DFT results

ordered W$_{0.5}$Mo$_{0.5}$N [P$\bar{3}$m1], +5.4% [0001]/[11$\bar{2}$0] shear strain / DFT-PBE / density of electronic states g(E) within roughly 0.2 eV on either side of the Fermi level 0.443 states/eV per atom / mean Fermi velocity ⟨v$_F$⟩ 7.184 10⁵ m/s
Cl2 Hf1 P2 Si1 [Pm], pressurized to 0.5 GPa / rev-vdW-DF2 / density of electronic states g(E) within roughly 0.2 eV on either side of the Fermi level 0.184 states/eV per atom
C1 Ge3 Si2 Sn2 [Amm2], under uniaxial strain of +1.5% in the [010] direction / DFT (LDA) / density of electronic states g(E) within roughly 0.2 eV on either side of the Fermi level 0.121 states/eV per atom
L12 NbCo$_3$, pressurized to 7.5 GPa / optB88-vdW / density of electronic states g(E) within roughly 0.2 eV on either side of the Fermi level 0.994 states/eV per atom / mean Fermi velocity ⟨v$_F$⟩ 2.683 10⁵ m/s / polycrystalline shear modulus in the Voigt-Reuss-Hill approximation 145.7 GPa / E$_{VRH}$ 371.0 GPa / elastic constant C$_{11}$ 411.1 GPa / elastic constant C$_{12}$ 204.1 GPa
ordered Zr$_{0.5}$Ti$_{0.5}$Si [Pmn2$_1$], under uniaxial strain of +3% in the [100] direction / DFT-r2SCAN / density of electronic states g(E) within roughly 0.2 eV on either side of the Fermi level 0.267 states/eV per atom
Ag3P [Pmm2] / DFT-PBEsol / density of electronic states g(E) within roughly 0.2 eV on either side of the Fermi level 0.304 states/eV per atom
Cr3 P1 Pb1 [P$\bar{4}$2$_1$m] / DFT (LDA) (remark: doubtful) / density of electronic states g(E) within roughly 0.2 eV on either side of the Fermi level 0.678 states/eV per atom / spin polarization around the Fermi energy 29.54 % / maximum spin magnetic moment on a single atom 2.286 μB
Co1 Pt1 Si2 [P2$_1$], +1.5% equibiaxial strain in (010) / DFT-PBE / density of electronic states g(E) within roughly 0.2 eV on either side of the Fermi level 0.399 states/eV per atom / E(ε) − E(0) 2.447 meV per atom / mean in-plane stress σ$_∥$ (positive = tensile) 1.868 GPa